First-principles data

Calculations on Al_Mg in MgGeWN₄ (space group R3) with r2SCAN, against HSE06's band edges yield a defect's donor level, below the conduction-band bottom of 0.61 eV and a defect's deepest level, from the nearer band edge of 0.61 eV. With r2SCAN, against HSE06's band edges, we obtain for interstitial H in SrAgCuSiTe4 (space group I-4) a defect's donor level, below the conduction-band bottom of 0.89 eV, a defect's acceptor level, above the valence-band top of 0.39 eV, a defect's deepest level, from the nearer band edge of 0.39 eV and a formation energy of interstitial H⁺ at the valence-band top of 1.24 eV. Calculations on P_S in (S₁₂)(CO₂) (space group R3̄m) with r2SCAN+rVV10, against HSE06's band edges yield a defect's donor level, below the conduction-band bottom of 2.55 eV, a defect's acceptor level, above the valence-band top of 2.20 eV, a defect's deepest level, from the nearer band edge of 1.19 eV, a peak energy of the acceptor's emission of 1.98 eV and a defect's classical barrier to capture of 4.56 eV. With r2SCAN, against HSE06's band edges, we obtain for Ca_La in weberite-type La₃NbO₇ (space group Pnma) a defect's donor level, below the conduction-band bottom of 3.57 eV, a defect's deepest level, from the nearer band edge of 0.91 eV and a defect's acceptor level, above the valence-band top of 0.91 eV.